Relaxed structures from a DFT study of CH2CHCH2 adsorbed on Ni/Si-terminated NiSi(010) (axes b < a < c)

They can include metastable forms and reference structures, such as a clean host or a free molecule. Learned potentials proposed many of the starting structures, and made any amorphous part.

A slab (C3H5Ni40Si40), relaxed in rev-vdW-DF2 with the first 32 atoms held:
88
Lattice="11.2008 0 0 -5.6004 10.3126 0 0 0 22.5" pbc="T T F"
Ni 1.742 0.04 6
Ni 7.342 0.04 6
Si -0.473 0.931 6
Si 5.128 0.931 6
Ni 1.058 2.618 6
Ni 6.659 2.618 6
Si 3.273 3.509 6
Si 8.873 3.509 6
Ni 1.742 5.196 6
Ni 7.343 5.196 6
Si -0.473 6.087 6
Si 5.128 6.087 6
Ni 1.058 7.774 6
Ni 6.659 7.774 6
Si -2.328 8.666 6
Si 3.273 8.666 6
Si 2.328 1.647 7.682
Si 7.928 1.647 7.682
Ni -1.058 2.538 7.682
Ni 4.542 2.538 7.682
Si 0.473 4.225 7.682
Si 6.073 4.225 7.682
Ni -1.742 5.117 7.682
Ni 3.858 5.117 7.682
Si -3.273 6.803 7.682
Si 2.328 6.803 7.682
Ni -1.058 7.695 7.682
Ni 4.542 7.695 7.682
Si 0.473 9.382 7.682
Si 6.073 9.382 7.682
Ni -1.742 10.273 7.682
Ni 3.858 10.273 7.682
Si 5.153 0.898 9.342
Ni 1.032 2.62 9.334
Si 3.205 3.498 9.298
Si 8.865 3.517 9.338
Ni 7.371 5.211 9.345
Si 5.181 6.128 9.289
Ni 1.744 0.036 9.384
Ni 7.345 0.054 9.391
Si -0.483 0.912 9.374
Ni 6.677 2.616 9.38
Ni 1.712 5.214 9.365
Si -0.49 6.096 9.373
Ni 1.033 7.79 9.352
Ni 6.683 7.802 9.355
Si -2.297 8.646 9.39
Si 3.272 8.718 9.351
Ni 3.863 5.146 10.831
Ni 4.528 2.526 10.893
Si 5.991 4.262 10.942
Si 2.37 1.673 11.011
Ni -1.065 2.546 10.986
Si 2.352 6.844 10.974
Ni 4.518 7.725 10.974
Si 6.056 9.385 11.046
Ni -1.737 10.247 11.032
Si 7.958 1.651 11.099
Si 0.479 4.202 11.064
Ni -1.718 5.094 11.066
Si -3.263 6.769 11.054
Si 0.436 9.312 11.061
Ni 9.515 0.001 11.171
Ni -1.096 7.623 11.164
Ni 1.734 0.111 12.521
Ni 6.538 2.698 12.475
Ni 1.899 5.239 12.466
Ni 7.176 5.244 12.522
Ni 6.582 7.765 12.538
Ni 7.316 0.033 12.553
Si 5.2 0.901 12.617
Ni 1.273 2.717 12.629
Si 8.686 3.546 12.633
Si 3.429 3.566 12.636
Ni 1.064 7.716 12.583
Si -0.328 1.127 12.73
Si 5.018 6.039 12.655
Si -2.498 8.64 12.674
Si 3.173 8.596 12.669
Si -0.312 5.86 12.822
C -0.446 2.358 14.284
C -1.497 3.487 14.261
H 0.586 2.834 14.386
C -0.961 4.944 14.425
H -1.782 5.57 14.821
H 8.978 3.295 15.07
H -0.485 1.755 15.207
H -0.141 4.979 15.167

A slab (C3H5Ni40Si40), relaxed in rev-vdW-DF2 with the first 32 atoms held:
88
Lattice="11.2008 0 0 -5.6004 10.3126 0 0 0 22.5" pbc="T T F"
Ni 1.742 0.04 6
Ni 7.342 0.04 6
Si -0.473 0.931 6
Si 5.128 0.931 6
Ni 1.058 2.618 6
Ni 6.659 2.618 6
Si 3.273 3.509 6
Si 8.873 3.509 6
Ni 1.742 5.196 6
Ni 7.343 5.196 6
Si -0.473 6.087 6
Si 5.128 6.087 6
Ni 1.058 7.774 6
Ni 6.659 7.774 6
Si -2.328 8.666 6
Si 3.273 8.666 6
Si 2.328 1.647 7.682
Si 7.928 1.647 7.682
Ni -1.058 2.538 7.682
Ni 4.542 2.538 7.682
Si 0.473 4.225 7.682
Si 6.073 4.225 7.682
Ni -1.742 5.117 7.682
Ni 3.858 5.117 7.682
Si -3.273 6.803 7.682
Si 2.328 6.803 7.682
Ni -1.058 7.695 7.682
Ni 4.542 7.695 7.682
Si 0.473 9.382 7.682
Si 6.073 9.382 7.682
Ni -1.742 10.273 7.682
Ni 3.858 10.273 7.682
Si -0.452 0.943 9.326
Ni 6.641 2.618 9.348
Si 3.245 3.528 9.335
Si 8.856 3.525 9.338
Si -0.465 6.087 9.345
Si 5.149 6.099 9.338
Ni 1.042 7.789 9.34
Si 3.239 8.672 9.32
Ni 1.764 0.043 9.359
Ni 7.328 0.048 9.357
Si 5.117 0.899 9.379
Ni 1.06 2.636 9.359
Ni 1.727 5.22 9.392
Ni 7.348 5.213 9.366
Ni 6.685 7.79 9.389
Si -2.315 8.673 9.357
Si 2.347 1.61 11.038
Si 7.941 1.643 11.008
Ni -1.072 2.537 10.981
Ni 4.516 2.541 10.984
Si 6.022 4.226 11.003
Ni -1.716 5.123 11.03
Ni 3.851 5.151 10.998
Ni -1.061 7.664 11.02
Ni 4.529 7.716 10.953
Si 6.038 9.418 11.005
Ni 3.868 10.285 10.981
Si 0.431 4.234 11.063
Si -3.213 6.82 11.074
Si 2.323 6.866 11.055
Si 0.484 9.323 11.075
Ni -1.715 10.22 11.126
Ni 1.051 2.628 12.543
Ni 6.651 2.66 12.535
Ni 1.74 5.244 12.526
Ni 7.298 5.214 12.52
Ni 6.627 7.844 12.494
Ni 1.708 0.056 12.572
Ni 7.372 0.096 12.558
Si 5.216 0.964 12.617
Si 3.172 3.502 12.611
Si 8.767 3.477 12.591
Si 5.194 6.108 12.601
Si 3.247 8.666 12.631
Si -0.43 0.906 12.666
Ni 1.107 7.877 12.747
Si -0.38 6.129 12.758
Si -2.396 8.618 12.794
H -2.445 5.995 14.286
C -1.435 6.436 14.335
C -1.435 7.971 14.362
C 0.023 8.417 14.369
H 0.125 9.5 14.535
H -0.927 6.029 15.228
H 0.582 7.908 15.179
H -1.981 8.35 15.251

A slab (C3H5Ni40Si40), relaxed in rev-vdW-DF2 with the first 32 atoms held:
88
Lattice="11.2008 0 0 -5.6004 10.3126 0 0 0 22.5" pbc="T T F"
Ni 1.742 0.04 6
Ni 7.342 0.04 6
Si -0.473 0.931 6
Si 5.128 0.931 6
Ni 1.058 2.618 6
Ni 6.659 2.618 6
Si 3.273 3.509 6
Si 8.873 3.509 6
Ni 1.742 5.196 6
Ni 7.343 5.196 6
Si -0.473 6.087 6
Si 5.128 6.087 6
Ni 1.058 7.774 6
Ni 6.659 7.774 6
Si -2.328 8.666 6
Si 3.273 8.666 6
Si 2.328 1.647 7.682
Si 7.928 1.647 7.682
Ni -1.058 2.538 7.682
Ni 4.542 2.538 7.682
Si 0.473 4.225 7.682
Si 6.073 4.225 7.682
Ni -1.742 5.117 7.682
Ni 3.858 5.117 7.682
Si -3.273 6.803 7.682
Si 2.328 6.803 7.682
Ni -1.058 7.695 7.682
Ni 4.542 7.695 7.682
Si 0.473 9.382 7.682
Si 6.073 9.382 7.682
Ni -1.742 10.273 7.682
Ni 3.858 10.273 7.682
Ni 7.378 0.035 9.345
Si 5.211 0.921 9.277
Ni 1.02 2.637 9.343
Ni 6.696 2.648 9.349
Si 3.206 3.559 9.277
Si -2.361 8.62 9.336
Ni 1.716 0.029 9.374
Si -0.475 0.938 9.352
Si 8.907 3.521 9.38
Ni 1.719 5.23 9.369
Ni 7.372 5.208 9.351
Si -0.498 6.061 9.386
Si 5.124 6.149 9.356
Ni 1.065 7.767 9.385
Ni 6.658 7.789 9.399
Si 3.298 8.65 9.391
Ni 4.533 2.564 10.777
Ni -1.734 10.26 10.844
Si 2.409 1.686 10.921
Si 7.928 1.643 11.039
Si 6.038 4.269 10.961
Ni 3.881 5.155 10.98
Ni -1.065 7.643 11.027
Si 0.392 9.382 10.965
Ni 3.872 10.292 11.028
Ni -1.079 2.518 11.098
Si 0.47 4.186 11.06
Si -3.236 6.716 11.072
Si 2.349 6.833 11.081
Si 6.055 9.39 11.112
Ni -1.693 5.044 11.167
Ni 4.48 7.747 11.197
Ni 6.454 2.642 12.438
Ni 1.912 0.128 12.476
Ni 7.051 0.176 12.519
Ni 1.249 2.667 12.525
Ni 1.84 5.172 12.537
Ni 6.706 7.773 12.55
Ni 1.053 7.891 12.538
Si -0.253 0.971 12.648
Si 3.421 3.428 12.648
Ni 7.34 5.093 12.584
Si -2.371 8.629 12.625
Si 4.861 1.005 12.655
Si 5.25 6.029 12.657
Si -0.271 6.065 12.665
Si 3.104 8.948 12.797
Si 8.678 3.198 12.861
C 10.011 0.837 14.313
C 9.207 2.169 14.458
C 3.681 9.787 14.475
H 8.267 2.008 15.015
H 4.349 9.078 14.995
H -0.393 0.862 15.078
H -1.388 2.868 15.061
H 2.782 9.885 15.11

A slab (C3H5Ni40Si40), relaxed in rev-vdW-DF2 with the first 32 atoms held:
88
Lattice="11.2008 0 0 -5.6004 10.3126 0 0 0 22.5" pbc="T T F"
Ni 1.742 0.04 6
Ni 7.342 0.04 6
Si -0.473 0.931 6
Si 5.128 0.931 6
Ni 1.058 2.618 6
Ni 6.659 2.618 6
Si 3.273 3.509 6
Si 8.873 3.509 6
Ni 1.742 5.196 6
Ni 7.343 5.196 6
Si -0.473 6.087 6
Si 5.128 6.087 6
Ni 1.058 7.774 6
Ni 6.659 7.774 6
Si -2.328 8.666 6
Si 3.273 8.666 6
Si 2.328 1.647 7.682
Si 7.928 1.647 7.682
Ni -1.058 2.538 7.682
Ni 4.542 2.538 7.682
Si 0.473 4.225 7.682
Si 6.073 4.225 7.682
Ni -1.742 5.117 7.682
Ni 3.858 5.117 7.682
Si -3.273 6.803 7.682
Si 2.328 6.803 7.682
Ni -1.058 7.695 7.682
Ni 4.542 7.695 7.682
Si 0.473 9.382 7.682
Si 6.073 9.382 7.682
Ni -1.742 10.273 7.682
Ni 3.858 10.273 7.682
Si 5.164 0.901 9.325
Si 3.221 3.515 9.304
Si 5.14 6.116 9.334
Si 3.265 8.681 9.346
Ni 7.354 0.05 9.359
Ni 1.744 0.053 9.362
Si -0.476 0.947 9.363
Ni 1.037 2.633 9.358
Ni 6.685 2.62 9.374
Si 8.882 3.511 9.359
Ni 1.725 5.213 9.365
Ni 7.359 5.208 9.36
Si -0.486 6.098 9.364
Ni 1.048 7.781 9.381
Ni 6.667 7.798 9.35
Si -2.321 8.667 9.363
Ni 4.54 2.514 10.874
Si 2.349 1.677 11.041
Si 0.458 4.213 11.038
Si 5.993 4.244 10.96
Ni 3.839 5.121 10.956
Si -3.249 6.811 11.033
Ni 4.519 7.723 11.003
Si 0.449 9.379 11.036
Si 6.077 9.383 11.041
Ni -1.728 10.276 11.02
Ni 3.886 10.288 11.05
Si 7.955 1.651 11.085
Ni -1.078 2.551 11.09
Ni -1.721 5.101 11.069
Si 2.338 6.8 11.054
Ni -1.085 7.69 11.086
Ni 6.591 2.696 12.494
Ni 7.22 5.257 12.476
Ni 1.78 0.091 12.57
Ni 7.305 0.073 12.575
Si -0.305 0.953 12.618
Ni 1.816 5.12 12.592
Ni 1.049 7.79 12.558
Ni 6.64 7.794 12.557
Si 5.164 0.943 12.661
Ni 1.185 2.71 12.693
Si 3.429 3.438 12.656
Si 8.739 3.579 12.727
Si -0.399 6.046 12.719
Si 5.107 6.086 12.661
Si -2.423 8.643 12.705
Si 3.175 8.648 12.668
C 0.82 4.328 14.208
C -0.554 4.976 14.351
H 0.791 3.239 14.499
C -1.717 3.988 14.454
H 1.59 4.78 14.858
H -1.428 3.082 15.016
H 8.644 4.449 15.004
H -0.554 5.672 15.208

A slab (C3H5Ni40Si40), relaxed in rev-vdW-DF2 with the first 32 atoms held:
88
Lattice="11.2008 0 0 -5.6004 10.3126 0 0 0 22.5" pbc="T T F"
Ni 1.742 0.04 6
Ni 7.342 0.04 6
Si -0.473 0.931 6
Si 5.128 0.931 6
Ni 1.058 2.618 6
Ni 6.659 2.618 6
Si 3.273 3.509 6
Si 8.873 3.509 6
Ni 1.742 5.196 6
Ni 7.343 5.196 6
Si -0.473 6.087 6
Si 5.128 6.087 6
Ni 1.058 7.774 6
Ni 6.659 7.774 6
Si -2.328 8.666 6
Si 3.273 8.666 6
Si 2.328 1.647 7.682
Si 7.928 1.647 7.682
Ni -1.058 2.538 7.682
Ni 4.542 2.538 7.682
Si 0.473 4.225 7.682
Si 6.073 4.225 7.682
Ni -1.742 5.117 7.682
Ni 3.858 5.117 7.682
Si -3.273 6.803 7.682
Si 2.328 6.803 7.682
Ni -1.058 7.695 7.682
Ni 4.542 7.695 7.682
Si 0.473 9.382 7.682
Si 6.073 9.382 7.682
Ni -1.742 10.273 7.682
Ni 3.858 10.273 7.682
Si 5.155 0.957 9.337
Ni 1.04 2.633 9.346
Si 3.25 3.523 9.33
Si 5.126 6.093 9.345
Ni 1.046 7.777 9.339
Ni 6.65 7.78 9.342
Si -2.357 8.684 9.328
Si 3.254 8.678 9.341
Ni 1.729 0.065 9.388
Ni 7.359 0.063 9.36
Si -0.474 0.935 9.352
Ni 6.688 2.637 9.403
Si 8.896 3.507 9.37
Ni 1.729 5.2 9.366
Ni 7.356 5.19 9.363
Si -0.469 6.053 9.364
Ni 4.51 2.565 10.999
Si 6.016 4.261 11.014
Ni 3.845 5.131 11.022
Si -3.235 6.78 11.006
Si 2.31 6.801 11.03
Ni -1.065 7.696 10.95
Ni 4.507 7.696 11.002
Si 0.441 9.388 10.994
Si 6.041 9.354 11.024
Ni -1.72 10.305 10.973
Ni 3.881 10.268 11.049
Si 2.323 1.711 11.05
Si 7.989 1.657 11.093
Ni -1.063 2.501 11.066
Si 0.488 4.16 11.09
Ni -1.712 5.076 11.095
Ni 1.808 0.041 12.441
Ni 7.298 0.061 12.545
Ni 6.64 2.695 12.504
Ni 7.291 5.251 12.536
Ni 6.684 7.786 12.529
Si 5.204 0.944 12.6
Ni 1.735 5.254 12.595
Si -0.39 6.117 12.613
Ni 1.024 7.835 12.558
Si -2.37 8.626 12.613
Si 3.146 8.631 12.63
Si -0.326 0.831 12.724
Ni 1.042 2.634 12.735
Si 3.17 3.498 12.664
Si 5.165 6.098 12.675
Si 8.792 3.535 12.771
C -0.295 2.411 14.412
C -1.428 3.402 14.432
C 10.424 0.972 14.544
H -1.063 4.422 14.632
H 9.374 0.859 14.846
H 0.554 2.669 15.066
H -0.122 0.334 15.151
H 9.046 3.151 15.229
